DFT results

compound, symmetry, theory, bulk modulus [GPa], observed
langasite-type Ba₃Fe₃SbSi₂O₁₄, -, r2SCAN+U, 98, -
CuPO3F, P21/c, r2SCAN+U, 28, -
ZnGa2GeN4, I-42m, r2SCAN+rVV10, 196, -
Ca4MnO5, C2/m, r2SCAN+U, 123, -
rosiaite-type CaSb₂O₆, -, r²SCAN, 110, -
cubic Cd1 Co2 O4, Fd3̄m, r²SCAN, 210, -
Cs4PaO5, I4, r²SCAN, 23, -
BiScS3, R3c, r²SCAN, 63, -
tetragonal Mn4 Ru1 V5, P4/mmm, r²SCAN, 106, -
tetragonal Gd4 Te7, P4̄2m, r²SCAN, 57, -
orthorhombic Ni1 Si1 Zr2, Amm2, r²SCAN, 143, -
Mg2ZnS3, Cmc21, r²SCAN, 65, -
rhombohedral C4 N1 Ti5, R3̄m, r2SCAN+rVV10, 273, -
hexagonal B1 Ba3 O3 Sb1, P6₃/mmc, r²SCAN, 48, -
monoclinic Gd1 Mo1 O5, P2₁/c, r²SCAN, 72, -
rock salt ZnS, Fm3̄m, r²SCAN, 98, "bulk modulus 85 GPa (high-pressure phase, powder, isothermal, extrapolated to zero pressure, derivative assumed 4, static compression)"